{"compound": "reaction RuO(cymene)* → Ru(cymene)* + O* on Ru(10-11)", "system": "cymene: p-cymene", "method": "harmonic transition-state theory on RPBE//rev-vdW-DF2", "remark": "an adsorbate's ring lies on the surface, and has nearly left its metal", "log10 of the forward rate constant in s⁻¹ (200 °C)": 9.5, "log10 of the forward rate constant in s⁻¹ (300 °C)": 10.2, "log10 of the forward rate constant in s⁻¹ (400 °C)": 10.6}
{"compound": "Ir(acac)(CO)2* → Ir(CH3C(O)CC(CH3)O)(CO)2* + H* on Ir(111) with a NH precoverage of 5.6 per nm²", "system": "1.61 nm² cell, acac: acetylacetonate", "method": "harmonic transition-state theory on RPBE//rev-vdW-DF2", "remark": "the layer has a lower arrangement that the search missed; the barrier may be far too high, as the path may not begin at the reactant's lowest pose; the layer rearranges into a higher form than its reference, and a lower one may exist; the search may have missed a lower arrangement of the layer; may be too fast, as any rise to the separated fragments isn't counted", "log10 of the forward rate constant in s⁻¹ (200 °C)": -5.8, "log10 of the forward rate constant in s⁻¹ (300 °C)": -2.6, "log10 of the forward rate constant in s⁻¹ (400 °C)": -0.3, "log10 of the reaction probability per collision from the gas (300 °C, if the layer doesn't block it)": -21.6}
{"compound": "reaction Rh(MeCp)* → Rh* + (MeCp)* on Rh(100)", "method": "harmonic transition-state theory on r2SCAN+rVV10//rev-vdW-DF2", "remark": "the same calculation in rev-vdW-DF2 missed its lab check on barriers; a ligand is bound by another atom than usual; an adsorbate's ring lies on the surface, and has nearly left its metal", "log10 of the forward rate constant in s⁻¹ (200 °C)": 10.6, "log10 of the forward rate constant in s⁻¹ (300 °C)": 11.0, "log10 of the forward rate constant in s⁻¹ (400 °C)": 11.3}